First-principles data

Compound, Symmetry, Theory, Result
LuCsSI2, Pnma, PBE, density 4.85 g/cm³; energy above the convex hull of competing phases 47 meV/atom; cohesive energy per atom 3.75 eV/atom
RhLuB, I4_1md, r²SCAN, density 10.37 g/cm³; energy above the convex hull of competing phases 210 meV/atom; cohesive energy per atom 5.98 eV/atom; electronic density of states at the Fermi level N(EF) 0.71 per eV per atom